Relaxed structures from a DFT study of these cases:
- H2O adsorbed on a full inhibitor layer of butanal (bound by butanal → C4H7O* + ½ H2; 5.4 per nm²) on bare Pt(111)
- the reaction C4H7O* + H2O → butanal + OH* at a full inhibitor layer of butanal (bound by butanal → C4H7O* + ½ H2; 5.4 per nm²) on bare Pt(111)

They can include metastable forms and reference structures, such as a clean host or a free molecule. Learned potentials proposed many of the starting structures, and made any amorphous part.

A slab (C36H65O10Pt100), relaxed in r2SCAN+rVV10 with the first 50 atoms held:
211
Lattice="13.878 0 0 -6.939 12.0187 0 0 0 30" pbc="T T F"
Pt 0 1.602 6
Pt 2.776 1.602 6
Pt 5.551 1.602 6
Pt 8.327 1.602 6
Pt 11.102 1.602 6
Pt -1.388 4.006 6
Pt 1.388 4.006 6
Pt 4.163 4.006 6
Pt 6.939 4.006 6
Pt 9.715 4.006 6
Pt -2.776 6.41 6
Pt 0 6.41 6
Pt 2.776 6.41 6
Pt 5.551 6.41 6
Pt 8.327 6.41 6
Pt -4.163 8.814 6
Pt -1.388 8.814 6
Pt 1.388 8.814 6
Pt 4.163 8.814 6
Pt 6.939 8.814 6
Pt -5.551 11.217 6
Pt -2.776 11.217 6
Pt 0 11.217 6
Pt 2.776 11.217 6
Pt 5.551 11.217 6
Pt 1.388 0.801 8.266
Pt 4.163 0.801 8.266
Pt 6.939 0.801 8.266
Pt 9.715 0.801 8.266
Pt 12.49 0.801 8.266
Pt 0 3.205 8.266
Pt 2.776 3.205 8.266
Pt 5.551 3.205 8.266
Pt 8.327 3.205 8.266
Pt 11.102 3.205 8.266
Pt -1.388 5.609 8.266
Pt 1.388 5.609 8.266
Pt 4.163 5.609 8.266
Pt 6.939 5.609 8.266
Pt 9.715 5.609 8.266
Pt -2.776 8.012 8.266
Pt 0 8.012 8.266
Pt 2.776 8.012 8.266
Pt 5.551 8.012 8.266
Pt 8.327 8.012 8.266
Pt -4.163 10.416 8.266
Pt -1.388 10.416 8.266
Pt 1.388 10.416 8.266
Pt 4.163 10.416 8.266
Pt 6.939 10.416 8.266
Pt 2.789 0.011 10.52
Pt 5.58 0.001 10.53
Pt 8.382 0.007 10.486
Pt 1.438 2.42 10.493
Pt 4.237 2.391 10.532
Pt 6.981 2.394 10.503
Pt 12.508 2.369 10.505
Pt -2.736 4.772 10.487
Pt 0.067 4.792 10.521
Pt 2.81 4.822 10.523
Pt 5.595 4.842 10.494
Pt 8.397 4.791 10.505
Pt -4.114 7.236 10.513
Pt -1.342 7.19 10.521
Pt 1.46 7.231 10.529
Pt 6.959 7.21 10.505
Pt -2.737 9.624 10.513
Pt 0.05 9.576 10.539
Pt 5.571 9.606 10.523
Pt 11.153 0.01 10.552
Pt 9.748 2.391 10.638
Pt 4.233 7.236 10.613
Pt -5.485 9.626 10.571
Pt 2.819 9.586 10.585
Pt -6.905 11.971 10.569
Pt 0.099 1.612 12.737
Pt -1.235 3.985 12.744
Pt 4.266 4.038 12.733
Pt 7.02 4.041 12.727
Pt -2.584 6.365 12.75
Pt 8.378 6.441 12.711
Pt 0.107 11.222 12.727
Pt 2.886 1.659 12.777
Pt 0.15 6.392 12.775
Pt 2.885 6.43 12.808
Pt 7.068 8.819 12.755
Pt -1.283 8.851 12.8
Pt 2.844 11.235 12.756
Pt -2.664 11.274 12.784
Pt 5.671 1.639 12.945
Pt 8.477 1.665 12.862
Pt -4.045 8.776 12.924
Pt 5.68 11.221 12.862
Pt 11.229 1.63 13.026
Pt 1.513 4.008 12.972
Pt 9.79 4.081 12.958
Pt 5.636 6.403 13.026
Pt 1.468 8.82 13.043
Pt 4.275 8.852 13.033
Pt -5.434 11.252 12.978
C 6.39 1.48 14.745
C 10.028 4.824 14.739
C -3.348 8.679 14.749
C -4.839 11.518 14.823
O 7.625 1.525 14.896
C 1.731 3.485 14.854
O -3.05 5.77 14.868
O -2.123 8.75 14.898
C 4.663 9.435 14.856
C 11.462 1.866 14.966
C 5.964 6.113 14.951
C 1.046 8.658 14.96
O 5.275 10.498 15.019
O 2.431 2.515 15.113
O -3.643 11.397 15.065
H 0.126 10.548 15.151
H 5.046 4.233 15.258
H 10.429 0.046 15.421
O 12.203 2.721 15.399
H 3.969 5.574 15.484
O 6.909 6.621 15.511
O 0.978 7.559 15.471
H 0.588 0.737 15.607
H 0.083 4.627 15.572
C 4.986 5.232 15.716
H 5.198 0.187 15.836
H 4.6 1.805 15.85
H 8.904 3.349 15.793
H 9.209 7.489 15.841
H -5.107 9.155 15.831
C 0.79 9.921 15.765
H 1.736 10.48 15.8
C 10.623 1.012 15.893
C 5.526 1.23 15.945
H 9.649 1.51 15.933
C 1.039 4.261 15.946
C 9.247 4.374 15.935
H 8.34 4.996 15.893
H 4.435 7.6 15.856
C -4.243 8.494 15.943
H 7.295 11.07 15.921
C -5.817 11.85 15.922
C 4.192 8.642 16.046
H 3.103 8.665 15.997
H 1.647 5.162 16.109
H -1.753 6.231 16.162
H -0.405 6.872 16.467
O -1.161 6.445 16.896
H 0.201 2.602 16.965
H -0.727 9.102 17.024
H 6.755 9.505 17.017
C 0.19 9.679 17.148
H 12.052 0.167 17.245
H 2.481 0.851 17.213
C 0.878 3.423 17.211
C 5.256 5.18 17.212
H 7.179 0.897 17.272
C 11.213 0.866 17.291
C 6.224 1.43 17.286
H 10.872 3.975 17.284
C 9.964 4.583 17.267
H 10.294 5.621 17.346
H -2.686 7.956 17.309
C -3.514 8.665 17.271
H -3.062 9.662 17.299
C -5.135 12.015 17.277
H 6.469 2.488 17.42
H 6.244 4.742 17.378
C 4.666 9.094 17.421
H 1.838 2.97 17.461
H 4.038 3.41 17.482
H 6.457 7.864 17.54
H -0.106 10.657 17.541
H -4.503 11.144 17.459
H 11.626 1.824 17.616
H 5.305 6.194 17.614
H 4.397 10.142 17.568
C 6.147 8.898 17.687
H 1.391 7.997 17.827
C 4.184 4.39 17.942
H 3.225 4.911 17.907
H 2.698 11.524 17.917
H -0.655 4.587 18.214
H 4.086 8.524 18.155
C 1.098 8.992 18.161
C 10.164 0.389 18.286
H 0.211 1.054 18.324
H 2.005 9.57 18.345
H -1.826 11.898 18.319
C 0.836 0.169 18.439
C 5.366 0.936 18.444
H 8.658 3.231 18.36
C 0.337 4.187 18.409
C 9.061 4.244 18.444
H 8.948 7.492 18.422
H 9.412 1.162 18.456
H 4.427 1.487 18.513
H 8.214 4.932 18.497
C -4.425 8.461 18.471
H -5.197 9.229 18.531
H 7.112 11.326 18.534
H 0.974 5.04 18.66
H 6.391 9.181 18.713
H 4.441 4.237 18.992
H 0.579 8.88 19.115
H 10.608 0.134 19.25
H 0.298 3.532 19.284
H 1.384 0.27 19.379
H 5.889 1.047 19.396
H 9.604 4.311 19.388
H -3.852 8.491 19.399

A slab (C36H65O10Pt100), relaxed in r2SCAN+rVV10 with the first 50 atoms held:
211
Lattice="13.878 0 0 -6.939 12.0187 0 0 0 30" pbc="T T F"
Pt 0 1.602 6
Pt 2.776 1.602 6
Pt 5.551 1.602 6
Pt 8.327 1.602 6
Pt 11.102 1.602 6
Pt -1.388 4.006 6
Pt 1.388 4.006 6
Pt 4.163 4.006 6
Pt 6.939 4.006 6
Pt 9.715 4.006 6
Pt -2.776 6.41 6
Pt 0 6.41 6
Pt 2.776 6.41 6
Pt 5.551 6.41 6
Pt 8.327 6.41 6
Pt -4.163 8.814 6
Pt -1.388 8.814 6
Pt 1.388 8.814 6
Pt 4.163 8.814 6
Pt 6.939 8.814 6
Pt -5.551 11.217 6
Pt -2.776 11.217 6
Pt 0 11.217 6
Pt 2.776 11.217 6
Pt 5.551 11.217 6
Pt 1.388 0.801 8.266
Pt 4.163 0.801 8.266
Pt 6.939 0.801 8.266
Pt 9.715 0.801 8.266
Pt 12.49 0.801 8.266
Pt 0 3.205 8.266
Pt 2.776 3.205 8.266
Pt 5.551 3.205 8.266
Pt 8.327 3.205 8.266
Pt 11.102 3.205 8.266
Pt -1.388 5.609 8.266
Pt 1.388 5.609 8.266
Pt 4.163 5.609 8.266
Pt 6.939 5.609 8.266
Pt 9.715 5.609 8.266
Pt -2.776 8.012 8.266
Pt 0 8.012 8.266
Pt 2.776 8.012 8.266
Pt 5.551 8.012 8.266
Pt 8.327 8.012 8.266
Pt -4.163 10.416 8.266
Pt -1.388 10.416 8.266
Pt 1.388 10.416 8.266
Pt 4.163 10.416 8.266
Pt 6.939 10.416 8.266
Pt 2.784 0.003 10.511
Pt 5.574 0.006 10.526
Pt 8.379 0.011 10.484
Pt 11.151 0.011 10.546
Pt 1.436 2.42 10.495
Pt 4.236 2.398 10.534
Pt 6.98 2.394 10.505
Pt 12.508 2.368 10.504
Pt -2.736 4.771 10.489
Pt 0.069 4.795 10.517
Pt 2.812 4.817 10.527
Pt 5.594 4.837 10.503
Pt 8.399 4.788 10.509
Pt -4.115 7.232 10.514
Pt -1.342 7.192 10.518
Pt 1.463 7.228 10.531
Pt 6.958 7.207 10.506
Pt -2.74 9.623 10.51
Pt 0.049 9.579 10.534
Pt 5.568 9.604 10.522
Pt 9.749 2.393 10.645
Pt 4.234 7.229 10.612
Pt -5.491 9.623 10.572
Pt 2.817 9.584 10.579
Pt -6.904 11.973 10.563
Pt 0.098 1.608 12.743
Pt -1.232 3.984 12.735
Pt 7.022 4.039 12.73
Pt 8.385 6.436 12.711
Pt 0.095 11.233 12.719
Pt 2.837 11.234 12.749
Pt 2.876 1.645 12.759
Pt 4.252 4.027 12.759
Pt -2.58 6.361 12.754
Pt 0.155 6.391 12.771
Pt 2.88 6.422 12.811
Pt 7.058 8.819 12.757
Pt -1.295 8.856 12.793
Pt -2.679 11.275 12.778
Pt 5.656 1.642 12.946
Pt 8.473 1.671 12.867
Pt -4.051 8.777 12.918
Pt 5.665 11.213 12.851
Pt 11.226 1.617 13.028
Pt 1.511 3.986 12.982
Pt 9.806 4.078 12.983
Pt 5.628 6.391 13.028
Pt 1.455 8.832 13.035
Pt 4.26 8.847 13.018
Pt -5.447 11.253 12.989
C 6.372 1.484 14.747
C -3.361 8.679 14.745
C 10.053 4.817 14.765
C -4.856 11.529 14.84
O 7.606 1.529 14.9
C 1.689 3.634 14.928
O -3.004 5.74 14.909
C 6.052 6.131 14.938
C 0.947 8.728 14.937
O -2.138 8.752 14.903
C 4.593 9.392 14.868
C 11.496 1.771 14.976
O 5.187 10.446 15.085
O -3.662 11.399 15.079
H 0.327 10.733 15.157
O 2.277 2.655 15.326
H 5.2 4.215 15.294
H 10.234 0.087 15.385
O 12.341 2.511 15.42
O 6.98 6.727 15.439
O 0.677 7.648 15.419
H 0.072 4.853 15.53
H 1.622 5.615 15.542
H 0.481 0.67 15.595
H 4.152 5.531 15.711
H 5.16 0.196 15.818
H 8.75 3.435 15.751
C 1.112 4.69 15.83
C 5.195 5.197 15.786
H 4.573 7.541 15.816
H 9.244 7.455 15.839
H 3.055 8.332 15.836
H -5.166 9.092 15.779
C 0.857 9.992 15.773
C 10.563 1.001 15.888
C 5.503 1.231 15.943
H 4.585 1.822 15.856
C -4.268 8.484 15.924
H 1.876 10.391 15.869
C -5.837 11.853 15.941
H 9.665 1.624 15.961
C 9.24 4.389 15.952
H 8.438 5.142 15.987
C 4.119 8.512 15.996
H 7.352 11.003 15.993
H -1.792 6.194 16.373
H -0.536 6.982 16.66
H -0.801 9.314 16.929
O -1.213 6.45 17.104
C 0.163 9.789 17.118
H 2.264 1.111 17.195
H 10.828 3.663 17.205
H 6.645 4.597 17.232
C 5.689 5.122 17.227
H 6.4 9.782 17.206
H 4.958 11.959 17.184
C 1.781 0.134 17.278
C 11.144 0.728 17.271
H 7.155 0.865 17.262
C 6.202 1.401 17.287
H 0.098 2.573 17.287
C 1.237 4.403 17.323
C 10.014 4.39 17.271
C -3.587 8.718 17.266
H -3.182 9.735 17.287
H 6.454 2.454 17.44
H 10.485 5.364 17.42
H -2.736 8.041 17.355
C 4.408 8.976 17.416
H -4.358 11.428 17.441
H 2.211 3.952 17.512
H 6.375 8.063 17.539
H -0.053 10.78 17.524
H 11.665 1.619 17.629
H 5.906 6.129 17.588
H 3.963 9.959 17.581
H 4.34 3.506 17.751
H -0.826 3.996 17.767
H 1.208 5.362 17.849
H 1.241 8.014 17.781
C 5.883 9.008 17.77
C 0.141 3.5 17.856
H 2.49 11.546 17.868
H 3.884 8.286 18.085
C 4.705 4.447 18.165
C 0.941 8.993 18.159
C 10.057 0.33 18.261
H -0.028 0.761 18.319
H 8.538 3.169 18.301
H 3.839 5.085 18.345
H -1.834 11.852 18.305
C 5.341 0.892 18.434
H 8.907 7.494 18.399
C -4.545 8.502 18.427
H 8.503 9.209 18.401
C 0.834 0.113 18.47
H 9.4 1.175 18.479
H 4.391 1.428 18.492
C 9.115 4.083 18.46
H 1.84 9.521 18.478
H 8.406 4.894 18.637
H 7.401 11.127 18.667
H 6.025 9.217 18.833
H 0.312 3.254 18.907
H 0.323 8.825 19.043
H 5.168 4.231 19.131
H 3.545 12.006 19.206
H 1.349 0.457 19.37
H 5.851 1.01 19.393
H 9.706 3.952 19.368
H -4.032 8.62 19.384

A slab (C36H63O9Pt100), relaxed in r2SCAN+rVV10 with the first 50 atoms held:
208
Lattice="13.878 0 0 -6.939 12.0187 0 0 0 30" pbc="T T F"
Pt 0 1.602 6
Pt 2.776 1.602 6
Pt 5.551 1.602 6
Pt 8.327 1.602 6
Pt 11.102 1.602 6
Pt -1.388 4.006 6
Pt 1.388 4.006 6
Pt 4.163 4.006 6
Pt 6.939 4.006 6
Pt 9.715 4.006 6
Pt -2.776 6.41 6
Pt 0 6.41 6
Pt 2.776 6.41 6
Pt 5.551 6.41 6
Pt 8.327 6.41 6
Pt -4.163 8.814 6
Pt -1.388 8.814 6
Pt 1.388 8.814 6
Pt 4.163 8.814 6
Pt 6.939 8.814 6
Pt -5.551 11.217 6
Pt -2.776 11.217 6
Pt 0 11.217 6
Pt 2.776 11.217 6
Pt 5.551 11.217 6
Pt 1.388 0.801 8.266
Pt 4.163 0.801 8.266
Pt 6.939 0.801 8.266
Pt 9.715 0.801 8.266
Pt 12.49 0.801 8.266
Pt 0 3.205 8.266
Pt 2.776 3.205 8.266
Pt 5.551 3.205 8.266
Pt 8.327 3.205 8.266
Pt 11.102 3.205 8.266
Pt -1.388 5.609 8.266
Pt 1.388 5.609 8.266
Pt 4.163 5.609 8.266
Pt 6.939 5.609 8.266
Pt 9.715 5.609 8.266
Pt -2.776 8.012 8.266
Pt 0 8.012 8.266
Pt 2.776 8.012 8.266
Pt 5.551 8.012 8.266
Pt 8.327 8.012 8.266
Pt -4.163 10.416 8.266
Pt -1.388 10.416 8.266
Pt 1.388 10.416 8.266
Pt 4.163 10.416 8.266
Pt 6.939 10.416 8.266
Pt 2.787 -0.001 10.514
Pt 8.377 0.004 10.479
Pt 11.16 0.002 10.533
Pt -1.368 2.383 10.508
Pt 1.428 2.42 10.514
Pt 4.229 2.394 10.528
Pt 6.974 2.392 10.502
Pt -2.751 4.795 10.529
Pt 0.053 4.791 10.523
Pt 2.799 4.815 10.528
Pt 5.583 4.832 10.51
Pt 8.392 4.777 10.516
Pt -4.137 7.224 10.491
Pt -1.344 7.189 10.477
Pt 1.455 7.234 10.532
Pt 6.951 7.191 10.516
Pt -2.758 9.61 10.548
Pt 0.074 9.595 10.489
Pt 5.573 9.594 10.51
Pt -1.383 12.012 10.54
Pt 9.747 2.384 10.618
Pt 4.227 7.226 10.621
Pt -5.497 9.618 10.575
Pt 2.83 9.572 10.587
Pt -6.894 11.976 10.58
Pt 7.014 4.028 12.743
Pt 8.364 6.373 12.727
Pt -1.278 8.823 12.728
Pt 7.053 8.783 12.745
Pt 0.09 11.198 12.7
Pt 2.833 11.215 12.732
Pt 0.102 1.631 12.772
Pt 2.867 1.641 12.757
Pt 8.463 1.645 12.838
Pt -1.285 4.022 12.758
Pt 4.219 4.003 12.754
Pt -2.632 6.409 12.764
Pt 0.108 6.431 12.755
Pt 2.844 6.424 12.805
Pt -2.658 11.214 12.823
Pt 5.714 11.198 12.829
Pt 5.643 1.634 12.934
Pt 11.227 1.58 12.962
Pt 1.472 4.02 13
Pt 9.812 4.044 13.009
Pt 5.592 6.365 13.046
Pt -4.072 8.711 12.957
Pt 4.277 8.848 13.047
Pt -5.396 11.22 12.988
Pt 1.462 8.821 13.079
C 6.369 1.568 14.733
C -3.837 7.996 14.764
C 4.711 9.515 14.828
C -4.673 11.477 14.784
O 7.605 1.527 14.876
C 11.702 1.498 14.87
C 10.215 4.267 14.929
O -3.017 7.088 14.941
O 5.299 10.605 14.935
H 0.105 10.728 14.863
C 1.417 3.824 14.976
C 5.724 6.096 14.996
C 1.158 8.856 15.037
O -3.459 11.293 14.96
H -0.226 5.192 15.092
O 12.846 1.689 15.22
H 4.446 4.419 15.243
O 11.361 4.218 15.312
H 0.8 0.732 15.547
O 2.042 2.952 15.524
H 8.466 5.317 15.462
H 3.662 5.944 15.465
H 10.227 0.193 15.597
O 6.679 6.51 15.612
H 9.77 1.856 15.671
C 0.599 4.85 15.724
C 4.582 5.402 15.718
O 1.453 7.917 15.736
H -5.322 9.26 15.654
C 0.539 10.102 15.657
H 8.417 3.626 15.843
H 1.26 5.72 15.82
H 3.616 8.014 15.83
H 4.88 0.623 15.852
C 10.61 1.186 15.864
H 4.783 2.348 15.892
C 9.069 4.508 15.882
C -4.68 8.428 15.935
C -5.551 11.91 15.918
C 5.501 1.521 15.954
H 8.528 7.576 16.098
C 4.391 8.734 16.068
H 1.369 10.684 16.081
H -6.295 11.12 16.085
H 5.308 8.169 16.269
H -1.097 8.906 16.355
C -0.517 9.763 16.71
H -1.217 10.604 16.76
H 2.826 1.089 16.933
H -0.618 3.566 16.921
H 3.503 10.475 16.993
C 0.072 4.397 17.079
H -1.421 5.955 17.115
H -3.28 9.614 17.051
C 2.13 0.289 17.187
H 7.005 0.696 17.241
C 4.791 5.289 17.223
C -3.88 8.715 17.205
C 11.077 1.264 17.31
C 6.285 1.518 17.261
H 6.88 2.434 17.322
C 9.54 4.827 17.297
H 10.153 5.73 17.254
C 4.034 9.571 17.301
H 5.604 4.584 17.419
H -3.178 7.896 17.383
H 11.86 0.52 17.475
H 11.547 2.237 17.473
H 3.15 3.905 17.549
H 5.977 10.49 17.533
H 5.132 6.252 17.614
H -4.211 11.472 17.56
H 0.892 4.025 17.697
H 10.203 4.033 17.65
C -0.637 5.557 17.763
H 2.73 5.596 17.803
H 0.546 1.589 17.87
C 3.522 4.855 17.939
H 7.693 5.786 17.907
H 3.329 8.992 17.903
H 0.061 6.37 17.977
H 9.44 0.101 18.149
H 0.759 8.656 18.064
C 0.05 9.483 18.094
C 5.252 9.938 18.134
H 9.164 1.84 18.152
H -5.534 9.681 18.23
C 1.165 0.777 18.257
C 9.928 1.07 18.288
C 8.384 5.022 18.266
H 7.811 4.099 18.395
C -4.803 8.888 18.404
H 4.835 0.448 18.467
C 5.383 1.394 18.479
H 4.646 2.2 18.514
H 5.747 9.038 18.51
H 0.57 10.362 18.486
H 8.522 7.968 18.605
H -6.441 11.997 18.592
H -1.097 5.247 18.705
H -0.746 9.223 18.797
H 3.693 4.742 19.012
H 4.983 10.559 18.992
H 1.704 1.148 19.132
H 10.275 1.122 19.322
H 8.747 5.321 19.252
H -4.239 9.147 19.302
H 5.966 1.431 19.402

A slab (C32H57O9Pt100), relaxed in r2SCAN+rVV10 with the first 50 atoms held:
198
Lattice="13.878 0 0 -6.939 12.0187 0 0 0 30" pbc="T T F"
Pt 0 1.602 6
Pt 2.776 1.602 6
Pt 5.551 1.602 6
Pt 8.327 1.602 6
Pt 11.102 1.602 6
Pt -1.388 4.006 6
Pt 1.388 4.006 6
Pt 4.163 4.006 6
Pt 6.939 4.006 6
Pt 9.715 4.006 6
Pt -2.776 6.41 6
Pt 0 6.41 6
Pt 2.776 6.41 6
Pt 5.551 6.41 6
Pt 8.327 6.41 6
Pt -4.163 8.814 6
Pt -1.388 8.814 6
Pt 1.388 8.814 6
Pt 4.163 8.814 6
Pt 6.939 8.814 6
Pt -5.551 11.217 6
Pt -2.776 11.217 6
Pt 0 11.217 6
Pt 2.776 11.217 6
Pt 5.551 11.217 6
Pt 1.388 0.801 8.266
Pt 4.163 0.801 8.266
Pt 6.939 0.801 8.266
Pt 9.715 0.801 8.266
Pt 12.49 0.801 8.266
Pt 0 3.205 8.266
Pt 2.776 3.205 8.266
Pt 5.551 3.205 8.266
Pt 8.327 3.205 8.266
Pt 11.102 3.205 8.266
Pt -1.388 5.609 8.266
Pt 1.388 5.609 8.266
Pt 4.163 5.609 8.266
Pt 6.939 5.609 8.266
Pt 9.715 5.609 8.266
Pt -2.776 8.012 8.266
Pt 0 8.012 8.266
Pt 2.776 8.012 8.266
Pt 5.551 8.012 8.266
Pt 8.327 8.012 8.266
Pt -4.163 10.416 8.266
Pt -1.388 10.416 8.266
Pt 1.388 10.416 8.266
Pt 4.163 10.416 8.266
Pt 6.939 10.416 8.266
Pt 2.784 0.013 10.518
Pt 5.55 0.006 10.543
Pt 8.373 0.007 10.498
Pt 1.409 2.405 10.546
Pt 4.233 2.399 10.537
Pt 6.976 2.395 10.503
Pt 12.502 2.38 10.505
Pt -2.747 4.8 10.527
Pt 0.058 4.778 10.525
Pt 2.807 4.794 10.532
Pt 5.587 4.834 10.511
Pt 8.394 4.782 10.515
Pt -4.133 7.233 10.488
Pt -1.345 7.19 10.477
Pt 1.458 7.201 10.479
Pt 6.959 7.195 10.511
Pt 0.053 9.604 10.458
Pt 2.857 9.615 10.545
Pt 5.597 9.603 10.51
Pt 9.747 2.391 10.616
Pt 4.232 7.231 10.595
Pt -5.49 9.633 10.58
Pt -2.762 9.624 10.554
Pt -6.905 11.99 10.6
Pt 4.197 12.017 10.605
Pt 8.381 6.39 12.722
Pt -1.262 8.83 12.737
Pt 7.072 8.787 12.747
Pt 0.054 11.183 12.708
Pt 0.102 1.668 12.831
Pt 2.884 1.669 12.768
Pt 8.474 1.691 12.831
Pt 4.241 4.028 12.764
Pt 7.025 4.047 12.75
Pt -1.26 4.065 12.754
Pt -2.62 6.436 12.762
Pt 2.867 6.445 12.797
Pt 0.124 6.452 12.757
Pt 1.467 8.792 12.758
Pt -2.656 11.234 12.827
Pt 2.789 11.229 12.828
Pt 5.744 11.177 12.85
Pt 5.665 1.643 12.959
Pt 11.241 1.6 12.957
Pt 1.498 4.057 13.021
Pt 9.835 4.072 13.008
Pt 5.622 6.389 13.042
Pt -4.059 8.733 12.965
Pt 4.269 8.835 12.987
Pt -5.38 11.244 13.002
C 6.416 1.562 14.745
C 11.858 1.574 14.813
C -3.779 8.013 14.758
C 4.58 9.51 14.794
O 2.342 11.044 14.792
C -4.629 11.516 14.784
O 7.66 1.543 14.87
C 10.269 4.313 14.915
O -2.994 7.063 14.893
O 5.279 10.525 14.923
O -3.409 11.334 14.934
O -0.819 1.726 15.021
C 1.485 3.944 14.996
C 5.781 6.225 15.005
H 1.678 11.725 14.968
H -0.08 5.41 15.102
H 4.707 4.399 15.228
O -2.457 4.255 15.284
H 8.523 5.38 15.462
H 3.766 5.825 15.481
H 0.903 0.803 15.597
O 2.065 3.059 15.572
O 6.644 6.811 15.613
H 10.523 0.292 15.727
C 0.729 5.033 15.737
C 4.74 5.38 15.725
H 10.007 1.936 15.765
H 1.438 5.869 15.833
H 2.858 8.929 15.771
H -5.15 9.327 15.753
H 5.027 0.537 15.914
C 10.891 1.311 15.92
H 4.807 2.253 15.931
H 8.493 3.691 15.877
C 9.139 4.579 15.885
C -5.467 11.958 15.943
C 5.583 1.48 15.987
H 4.194 7.82 15.997
C -4.505 8.484 15.988
C 3.93 8.877 15.992
H -6.231 11.19 16.121
H 8.701 7.654 16.239
H 2.944 1.11 16.942
H -0.502 3.763 16.917
H -2.984 9.671 16.938
H 6.4 9.721 17.036
C 0.182 4.596 17.088
H -1.338 6.124 17.098
C 2.252 0.306 17.198
C 4.962 5.262 17.228
H 10.245 5.828 17.216
C -3.569 8.775 17.163
H 4.038 10.611 17.235
H 7.155 0.761 17.261
C 11.446 1.442 17.329
C 6.395 1.547 17.277
H 6.943 2.494 17.307
C 9.637 4.923 17.285
H -2.855 7.955 17.264
C 4.258 9.546 17.322
H 5.792 4.575 17.413
H 12.246 0.709 17.469
H 11.901 2.427 17.46
H 3.33 3.858 17.545
H -4.081 11.481 17.535
H 10.312 4.137 17.633
H 5.282 6.23 17.621
H 0.991 4.223 17.72
C -0.551 5.749 17.755
C 5.697 9.342 17.78
H 2.913 5.539 17.858
H 7.808 5.896 17.928
H 5.926 8.285 17.927
H 0.737 1.636 17.973
C 3.71 4.796 17.955
H 0.129 6.579 17.969
H 3.571 9.143 18.074
H 9.865 0.26 18.239
C 1.318 0.772 18.304
H 9.561 1.993 18.254
C 8.501 5.125 18.274
C 10.343 1.235 18.36
H 7.926 4.205 18.414
H -5.127 9.713 18.358
H 5.018 0.435 18.529
C 5.522 1.404 18.515
C -4.357 8.943 18.455
H 4.75 2.177 18.551
H -6.325 12.004 18.589
H -1.011 5.44 18.696
H 9.017 8.012 18.723
H 5.886 9.863 18.721
H 3.902 4.655 19.021
H 1.878 1.061 19.196
H 8.883 5.424 19.253
H -3.705 9.227 19.284
H 10.731 1.295 19.378
H 6.12 1.485 19.425
